iridium thermal ALD on the Ir(111) surface by alternating Ir(CH<sub>2</sub>CHCH<sub>2</sub>)<sub>3</sub> and O<sub>2</sub> pulses, doses: 10 Pa for 2 s then 100 Pa for 10 s, with 5 s purges by a mean-field microkinetic model on rev-vdW-DF2 (worse than guessing on published processes) (remark: this model missed its lab check; the precursor already loosens a ligand as it lands; the model has no sink for the precursor's carbon, so any that stays limits growth; etching; that may be false, as this functional puts deposition too far uphill; the outcome rests on a by-product's vapour pressure, which is very unsure; etching may be this functional's error) → net growth per cycle (GPC) of Ir at 400 °C -4.8 atoms/nm²